Formula & Space group & System & Theory & Remark & Surface energy γ [J m-2] \\
\hline
MnNb$_8$ & I4/mmm & (100) face, 14.5-Å-thick slab & HSE06 & doubtful: it includes the strain energy of another functional's geometry & 2.45 \\